Computed values

gaseous La(iPrCp), name: (isopropylcyclopentadienyl)lanthanum by ωB97M-V//ωB97X-D3(BJ) -> La 5d share of the extra electron's orbital in the relaxed anion 73 %, La 6s share of the extra electron's orbital in the relaxed anion 11 %, C 2p share of the extra electron's orbital in the relaxed anion 8 %, share of the extra electron's orbital in the relaxed anion that lies outside the free atoms' occupied shells 8 %, root-mean-square radius of the extra electron's orbital in the relaxed anion 2.2 Å
gaseous LaBr3, name: lanthanum tribromide by ωB97M-V//ωB97X-D3(BJ) -> La 5d share of the extra electron's orbital in the relaxed anion 56 %, La 6s share of the extra electron's orbital in the relaxed anion 39 %, share of the extra electron's orbital in the relaxed anion that lies outside the free atoms' occupied shells 5 %, root-mean-square radius of the extra electron's orbital in the relaxed anion 2.2 Å